DFT results

When tetragonal Y₅AsTe₄ (I4/mmm) is calculated with Eliashberg theory (on r2SCAN's linear response, with PBEsol's spin-orbit correction), the product of λ and the phonons' mean square energy in r2SCAN, with any correction for spin-orbit coupling is 70 meV² and the logarithmic mean energy of the phonons that couple in r2SCAN, with any correction for spin-orbit coupling is 10.7 meV.
When monoclinic Ca₂NdTaO₆ (P2₁) (temperature: 300) is calculated with r²SCAN, the lattice thermal conductivity along c at 300 K by the Boltzmann equation in r2SCAN is 1.97 W/(m K).